First-principles data

Within r²SCAN, La3Pt in P63/mmc (remark: doubtful) is found to have an average DOS within approximately ±0.2 eV of the Fermi level of 1.237 states/eV per atom. A nanosheet of Ga6Te3Se2S (uniaxially strained by +1.5% along a shortest lattice vector) was studied in r²SCAN, where its strain energy equals 1.573 meV atom⁻¹ and its σ_2D (uniaxial, tensile positive) equals 1.007 N/m. ScFe3Pt3P4 in No. 38 (spin polarisation off) was studied in GGA-PBE, where its unit-cell parameter a equals 3.598 Å, its b equals 7.020 Å, its c-axis length equals 11.71 Å, its crystallographic density D_x equals 10.35 g cm⁻³ and its average distance from each atom to its closest neighbor equals 2.306 Å. ScCu2InO4 in No. 10 (ε_[100] = -3%, uniaxial) was studied in GGA-PBEsol, where its unit-cell parameter a equals 5.494 Å, its b equals 3.284 Å, its c-axis length equals 6.027 Å, its crystallographic density D_x equals 5.604 g cm⁻³, its average distance from each atom to its closest neighbor equals 1.900 Å and its minimum first-shell distance around O equals 1.818 Å. Within WC, Mo3Ti4N7 in No. 12 is found to have an average DOS within approximately ±0.4 eV of the Fermi level of 0.391 states/eV per atom. Within PBE+U, Sr4TiV3O12 in No. 12 is found to have a unit-cell parameter a of 5.557 Å, a b of 5.519 Å, a c-axis length of 15.73 Å and an interaxial angle β in the conventional cell of 90.20 °. SrAuSi3 in I4mm was studied in revPBE+D3(BJ), where its average DOS within approximately ±0.2 eV of the Fermi level equals 0.243 states/eV per atom. Within optB88-vdW, Hf2PbC in No. 194 is found to have a calculated VBM–CBM gap of 0.0 eV.